HSE06 gives NaO$_{3}$ (space group P2$_{1}$) (at 20 GPa) (remark: without LO-TO splitting) a highest zone-center phonon frequency of 1183 cm-1. HSE06 predicts that CdZn2Ga (space group P4/mmm) (remark: without LO-TO splitting) has a highest zone-center phonon frequency of 237 cm-1. PET-MAD-S 1.6 (machine-learned potential) predicts that Be2Zn2STe3 (space group Pmm2) (remark: without LO-TO splitting) has a highest zone-center phonon frequency of 509 cm-1. r2SCAN gives Cs4AgI3 (space group Cmmm) (remark: without LO-TO splitting) a highest zone-center phonon frequency of 65 cm-1. LDA predicts that NbSe (space group P6$_{3}$/mmc) (remark: without LO-TO splitting) has a highest zone-center phonon frequency of 248 cm-1. PBEsol predicts that WMoRu$_{2}$ (space group Pmmm) (remark: without LO-TO splitting) has a highest zone-center phonon frequency of 228 cm-1. r2SCAN predicts that Cs$_{2}$ZnF$_{5}$ (space group P4/mmm) (-2% equibiaxial strain in (001)) (remark: without LO-TO splitting) has a highest zone-center phonon frequency of 483 cm-1. PBEsol gives InGaPSb (space group R3m) (remark: without LO-TO splitting) a highest zone-center phonon frequency of 337 cm-1.